Crystal & Symmetry & System & Theory & Result \\
\hline
ZnSnGe2O6 & R3, #146 & neutral vacant O site (Va_O) (2-fold site), calculated in a cell of 40 atoms & HSE & density of states within about 0.4 eV of the Fermi level 0.000 states/eV per atom \\
PdTi5Sb2 & I4/mcm, #140 & - & HSE & density of states within about 0.4 eV of the Fermi level 0.829 states/eV per atom \\
ZnAs2F12 & P-1, #2 & two-dimensional crystal, 2 ML & r²SCAN & electron affinity 6.01 eV \\
Zn7Pd2Zr3 & C2/m, #12 & - & GGA-PBEsol & density of states within about 0.4 eV of the Fermi level 0.830 states/eV per atom \\